formula  space group  system  functional  remark  result
ordered Hf0.5Zr0.5O2  #7  F-Y pair (F_O–Y_Zr), polar orthorhombic phase, alternating Hf/Zr (001) layers, charge state 0, O site coordinated by 2 Zr (2.04–2.16 Å) and 1 Hf (2.13 Å)  r2SCAN  such values missed their lab check  O 1s XPS binding energy shift from the pristine host (initial-state approximation, one atom 2.3 Å away from the defect center) -0.21 eV; O 1s XPS binding energy shift from the pristine host (initial-state approximation, one atom 2.4 Å away from the defect center) -0.14 eV; O 1s XPS binding energy shift from the pristine host (initial-state approximation, one atom 2.5 Å away from the defect center) -0.24 eV; O 1s XPS binding energy shift from the pristine host (initial-state approximation, one atom 2.7 Å away from the defect center) 0.09 eV; O 1s XPS binding energy shift from the pristine host (initial-state approximation, one atom 2.8 Å away from the defect center) -0.26 eV; O 1s XPS binding energy shift from the pristine host (initial-state approximation, one atom 2.9 Å away from the defect center) -0.28 eV
initially bare amorphous HfO2 surface at an adsorbed HBr coverage of 5.0 nm⁻²  -  1.20 nm² supercell  r²SCAN+rVV10  a rebuilt layer, which a real surface needn't reach; from a provisional projection; one patch of a glass that a learned potential made  mean Br-Hf ICOHP for added bromine bonded to 2 Hf -2.93 eV; mean bromine–hafnium bond order (ICOBI) for added bromine bound to 2 Hf 0.49
amorphous oxide with a metal composition of In:Ga:Zn = 3:2:1  -  O atom (of a hydroxyl; neighbours Zn at 2.01 Å (which has 5 O), Zn at 2.09 Å (6 O), Zn at 2.40 Å (6 O); H at 0.965 Å; 0.97 Å from the defect) at interstitial H (charge -1; as a hydroxyl; nearest metals Zn at 2.4 Å, Zn at 2.6 Å, Ga at 2.7 Å, In at 2.7 Å and In at 3.0 Å)  r2SCAN  such values missed their lab check; a learned potential made the glass; metals trap two of the electrons, and in HSE06 such forms are almost never as stable as charge +1; includes a lasting rearrangement of the glass  nuclear quadrupole coupling constant C_Q of ¹⁷O -6.44 MHz; asymmetry ηQ of the quadrupole coupling tensor 0.29
diffusion of the N self-interstitial along the Σ13 (31-40) twin boundary in WC-type TaN  -  -  PBEsol  not checked against measurements  migration barrier along [0001] 1.84 eV; migration barrier along [5-720] 6.76 eV; migration barrier along the easiest direction, referenced to bulk -0.38 eV; migration barrier in the easiest direction minus the bulk's, plus the segregation energy -5.54 eV
aluminium nitride (AlN)  #216  decohesion between adjacent (111) planes, split across an interplanar gap of 1.89 Å, exposing aluminum on one face and nitrogen on the opposite face  r2SCAN  -  maximum atomic moment m_max at a rigid cleavage opening of 1.9 Å 0.35 μ_B; maximum atomic moment m_max at a rigid cleavage opening of 2.6 Å 0.42 μ_B; maximum atomic moment m_max at a rigid cleavage opening of 3.6 Å 0.44 μ_B
CH3O(ads) → CH3(ads) + O(ads) on HfSi(210) (Si termination, b < c < a setting)  -  -  optB88-vdW//rev-vdW-DF2  not checked against measurements  energy of reaction with all species adsorbed separately -0.85 eV
reaction Ru(cymene)(chd)* → Ru(cyclo[C(C(CH3)2)CHCHC(CH3)CHCH])(chd)* + H* on Ru(10-11)  -  chd: 1,3-cyclohexadiene, cymene: p-cymene  harmonic transition-state theory on optB88-vdW//rev-vdW-DF2  the same calculation in rev-vdW-DF2 missed its lab check on barriers; an adsorbate's ring lies on the surface, and has nearly left its metal  log10 of the reverse reaction rate per site in s⁻¹ at unit coverages and 300 °C -19.7
tantalum substituted on the hafnium site at the 180° domain wall on (010) in ferroelectric Pca2_1 HfO2  -  DW type: tetragonal pattern conserved with no polar-layer offset, charge: +1, defect position in nonpolar parent cell: (0, 0, 0), DW area per defect: 53 Å², DW motion: O stays in its cation tetrahedron  LDA on r²SCAN+rVV10 geometries  not checked against measurements; uncorrected for its images' field, which can attract the wall; may be far too low, as this method favours a form midway through the step  energy barrier for the domain wall to step through the defect in the easier direction 0.380 eV; ΔE‡ of the domain-wall step through the defect, harder direction 0.400 eV
anatase (titanium(IV) oxide)  -  Y-H pair (Y_Ti–H_i), charge +1, spin 1/2, about Cs symmetry, nucleus: O with 3 Ti at 1.92 to 1.99 Å, 2.69 Å from the atom with the most spin, mean of 2 alike  r²SCAN on HSE06 geometries  a lower, rearranged state exists; in a test radical the isotropic part was over 25% off the all-electron value  ¹⁷O hyperfine coupling (Axx + Ayy + Azz)/3 -11.8 MHz; anisotropic ¹⁷O hyperfine coupling constant b (A∥ = a + 2b) -7.93 MHz
amorphous Ga-Zn oxide (Ga:Zn = 1:1)  -  O atom (bonded to 3 Ga; 3.05 Å from the defect) at an O vacancy (charge 0; the missing O was bonded to 2 Ga and 1 Zn; nearest metals Ga at 1.6 Å, Zn at 1.7 Å, Ga at 2.8 Å, Zn at 3.0 Å and Ga at 3.2 Å)  HSE06 on r²SCAN geometries  such values missed their lab check; a learned potential made the glass  nuclear quadrupole coupling constant C_Q of ¹⁷O 5.27 MHz
conversion of surface-bound cyclo[C(CH3)(SiH2)CHCHCHCH] to surface-bound cyclo[C(CH3)(SiH)CHCHCHCH] and one hydrogen adatom on the scandium/silicon-terminated (010) face of ScSi (cell edges c < a < b)  -  -  rev-vdW-DF2  this method missed its lab check  Ea from the adsorbed reactant 0.54 eV
Si2CN4  Aea2  Cr on Si's site  r2SCAN  -  net atomic charge of Cr from Bader analysis, defect charge state +2 1.95 e; net atomic charge of Cr from Bader analysis, defect charge state +1 1.91 e; net atomic charge of Cr from Bader analysis, defect charge state 0 1.84 e; net atomic charge of Cr from Bader analysis, defect charge state -1 1.69 e; net atomic charge of Cr from Bader analysis, defect charge state -2 1.39 e
a shorted capacitor of wurtzite Al0.67Sc0.33N (0001) between Ti-ended TiN(111) electrodes  -  8 cation planes thick, ordered alloy with zigzag chains of the rarer cation, rock-salt TiN strained to fit the film, abrupt single-domain model, with Al in place of all the outermost cations at its top interface, polarized away from the top interface  PBEsol on r²SCAN+rVV10 geometries  not checked against measurements; the electrode is strained by up to 5.6%  E⊥ in the film (normal to the film plane, negative if opposing P) 6.0 MV/cm
layered hexagonal (held flat) GaN with Zn on 8.33% of the cation sites and Si on 8.33% of the cation sites  -  clamped to the wurtzite phase's (0001) plane at -2% biaxial strain, one quasi-random Ga40Zn4Si4N48 cell  r²SCAN+rVV10  -  average volume per cation 22.19 Å³; c/a 1.722; σin-plane, mean (+ tensile, − compressive) -24.2 GPa
AlTiN2  #141  S bound to the N vacancy, S, neighbours 3×Al, 3×Ti, 2×N, cost of the vacancy included, S sourced from S2 gas, extracted N returned to the pure element  r2SCAN  not checked against measurements  solution energy without ZPE correction 3.35 eV; ZPE-corrected solution energy 3.41 eV
unmodified ZrO2(001) in the monoclinic phase  -  ordered monolayer of the carboxylic acid C7H6O2 (R-COOH → RCOO* + H*, R = phenyl, H* on a surface anion)  optB88-vdW on rev-vdW-DF2 geometries  not checked against measurements; the surface may rebuild to a lower form; a small difference, which magnifies errors; at one density or more, includes a rearrangement of the surface  ΔE per added molecule (2.48 → 3.73 molecules/nm², ΔE < 0 favorable) -2.6 eV
elementary step CH3CH2OH* → CH2CH2OH* + H* on EtCp-covered Mo(110) (2.3 EtCp nm⁻²)  -  supercell area of 1.75 nm²  harmonic transition-state theory on rev-vdW-DF2  this method missed its lab check on clean surfaces' barriers  log10 of the forward rate constant in s⁻¹ at 200 °C 3.8; log10 of the forward rate constant in s⁻¹ at 300 °C 5.1; log10 of the forward rate constant in s⁻¹ at 400 °C 6.0; log10 of the reverse reaction rate per site in s⁻¹ at unit coverages and 300 °C 4.2; log10(reaction probability per collision from the gas) at 300 °C, site blocking by the layer ignored -7.0
NH2/NH-terminated β-Si3N4(0001) (6.0 NH2/nm², 6.0 NH/nm²)  -  etch step (*N)2(*NH)Si(OH) + H2O(g) + NH3(g) → (*N)2Si(OH)2···*NH2 + NH3(g) (H2O adding across the Si-N back bond (to *NH), with NH3 as the proton's relay), cell area 1.50 nm²  HSE06-D3(BJ)//r²SCAN+rVV10 with a CCSD(T) cluster correction  r2SCAN+rVV10 missed its lab check on barriers; a higher saddle may lie on the way; a lower path may exist; the saddle covers only a later part of the step; the saddle covers only part of the step  backward activation energy Ea,b (adsorbed products as reference) 1.11 eV
amorphous oxide with a metal composition of In:Ga:Zn = 1:4:1  -  Ga atom (bonded to 5 O; 1.97 Å from the defect) at an O vacancy (charge +2; the missing O was bonded to 1 In, 1 Ga and 1 Zn; nearest metals Ga at 2.0 Å, Zn at 2.3 Å, In at 2.8 Å, Ga at 3.1 Å and Zn at 3.1 Å)  r2SCAN  such values missed their lab check; a learned potential made the glass; includes a lasting rearrangement of the glass  ⁷¹Ga quadrupole coupling C_Q (eQV_zz/h) 21.8 MHz; asymmetry ηQ of the quadrupole coupling tensor 0.39
ZB gallium monoarsenide  -  O-Te pair (O_As–Te_As), charge +1, spin 1/2, about C1 symmetry, nucleus: Ga with 1 O at 1.97 Å, 2 As at 2.44 to 2.48 Å and 1 Te at 2.74 Å, 3.84 Å from the atom with the most spin  PBEsol on HSE06 geometries  this charge is never the stable one; the isotropic part lacks core polarization  A_iso(⁶⁹Ga) 217 MHz; Ga-69 dipolar hyperfine constant A_dip (A∥ = A_iso + 2A_dip) 4.24 MHz
Mg_Hf in an amorphous-HfO2 stack with TiN(001) electrodes on both sides  -  site coordinated to 1 N and 5 O, 2.4 Å from the electrode's surface plane at interface 1, 8.6×10¹³ cm⁻²  r2SCAN  one site in one model; only its sign was checked against measurements  ΔSBH for electrons (positive = increase in effective work function) 0.26 eV
thermal ALD of Cu on Cu(111) from Cu(hfac)2, then O2, then NH3  -  doses: 10 Pa for 2 s then 100 Pa for 10 s then 100 Pa for 10 s, with 5 s purges, hfac: hexafluoroacetylacetonate  a mean-field microkinetic model on RPBE//rev-vdW-DF2 (worse than guessing on published processes)  this model missed its lab check; the precursor already loosens a ligand as it lands; the model has no sink for the precursor's carbon, so any that stays limits growth; saturation is unsure, as dense layers rebuild the surface; no growth of Cu, with solid Cu2O favoured; that may be false, as this functional puts deposition too far uphill  net GPC (Cu, 100 °C) 0.00 atoms/nm²
layer of atomic F on the Al-terminated γ-TiAl(110) surface  -  indices of the four-atom cell, 4.4 F atoms/nm²  rev-vdW-DF2  this method missed its lab check on pure metals  integral adsorption energy per F atom relative to gaseous HF − ½ H2, negative if exothermic -1.71 eV
decomposition of AlCl3* to AlCl2* + Cl* over Al/Rh-terminated RhAl(110) in the presence of coadsorbed PF3 (3.0 nm⁻²)  -  supercell area of 1.01 nm²  harmonic transition-state theory on rev-vdW-DF2  this method missed its lab check on clean surfaces' barriers; the layer rearranges into a higher form than its reference, and a lower one may exist; no saddle was found on the path; may be too fast, as any rise to the separated fragments isn't counted  log10 of the forward rate constant in s⁻¹ at 200 °C 11.0; log10 of the forward rate constant in s⁻¹ at 300 °C 11.5; log10 of the forward rate constant in s⁻¹ at 400 °C 11.9; log10(reaction probability per collision from the gas) at 300 °C, site blocking by the layer ignored 0.0
freestanding (-111)-oriented monoclinic Hf0.5Zr0.5O2 (P21/c) thin film with a thickness of 6 cation layers  -  Hf and Zr in alternate planes, with 2 H2O taken up on each face, doped with 2 Gd for Hf and 1 O vacancy per 44 Å² cell, dopants in the middle layers  r²SCAN+rVV10  not checked against measurements; sensitive to the arrangement of H  mean change on doping in the bond vectors of cation layer 1, counted from the face with the higher vacuum level before doping 0.01 Å; mean change on doping in the bond vectors of cation layer 2, counted from the face with the higher vacuum level before doping 0.02 Å; mean change on doping in the bond vectors of cation layer 3, counted from the face with the higher vacuum level before doping 0.07 Å; mean change on doping in the bond vectors of cation layer 4, counted from the face with the higher vacuum level before doping 0.50 Å; mean change on doping in the bond vectors of cation layer 5, counted from the face with the higher vacuum level before doping 0.23 Å; mean change on doping in the bond vectors of cation layer 6, counted from the face with the higher vacuum level before doping 0.12 Å
amorphous oxide with a metal composition of In:Ga:Zn = 2:1:3  -  O atom (bonded to 1 Ga and 2 Zn at 1.84 to 1.96 Å), defect-free, melt-quenched sample 7  r2SCAN  such values missed their lab check; a learned potential made the glass  nuclear quadrupole coupling constant C_Q of ¹⁷O 4.47 MHz; asymmetry ηQ of the quadrupole coupling tensor 0.64
amorphous In-Ga-Zn oxide (In:Ga:Zn = 2:3:1)  -  O atom (bonded to 2 In and 1 Ga at 1.84 to 2.12 Å), defect-free, quenched sample 7  HSE06 on r²SCAN geometries  such values missed their lab check; a learned potential made the glass  nuclear quadrupole coupling constant C_Q of ¹⁷O 5.08 MHz
gas-phase ligand exchange TaH3Cp2 + Al(CH3)3 → TaH3(CH3)Cp + Al(CH3)2Cp  -  -  ωB97X-D3(BJ)  -  entropy of reaction at 298 K and 1 bar 34.4 J/(mol K); change in zero-point energy on reaction -8.6 kJ mol⁻¹
amorphous InGaO_x (In/Ga = 1/2)  -  O atom (bonded to 2 In and 1 Ga; 3.77 Å from the defect) at an O vacancy (charge 0; the missing O was bonded to 2 In and 1 Ga; nearest metals In at 1.8 Å, Ga at 1.8 Å, In at 2.5 Å, Ga at 3.6 Å and Ga at 3.6 Å)  LAK on r²SCAN geometries  such values missed their lab check; a learned potential made the glass  nuclear quadrupole coupling constant C_Q of ¹⁷O 3.93 MHz
W-substituted Zn2SnO4 (P4122) (3.12% Zn-site substitution, [W] = 7.7×10²⁰ cm⁻³)  -  charge-neutral periodic doping, site bonded to 6 oxygen atoms, cell fixed to the undoped r2SCAN lattice, dopant site symmetry 2, no spin-orbit interaction  TASK on r²SCAN geometries  not checked against measurements  proportion of the CBM wavefunction residing on W 2.9 %; CBM exchange splitting ΔEex (minority − majority) 0.018 eV
crystalline ZnF2  P42/mnm  etch reaction ZnF2(s) + 2 Hdmae(g) → Zn(dmae)2(g) + 2 HF(g) (dmae = 2-dimethylaminoethoxide)  HSE06-D3(BJ)//r²SCAN+rVV10  only r2SCAN+rVV10 has a lab check's verdict  overall reaction energy, normalized per atom removed 2.24 eV
wurtzite polymorph of ZnO with S substituting for 2.08 of every 100 anions  -  stress: 0, cell: Zn48O47S, polarization reversal path: lowest found without constraints, formula units switched: 48  PBEsol  not checked against measurements  ferroelectric switching barrier 56.0 meV per formula unit